Simulation summary

* K6MgSi8 (R-3c): r2SCAN formation enthalpy -0.09 eV per atom
* IrTeBr (No. 186): r²SCAN+D4 formation enthalpy -0.32 eV per atom
* MnO (P-6m2): r²SCAN+U formation enthalpy -1.90 eV per atom [experiment: MnO (cubic, Fm-3m): formation enthalpy -385.1 kJ/mol (298 K)]
* Na₂NiF₅ (No. 71): r²SCAN+U formation enthalpy -2.48 eV per atom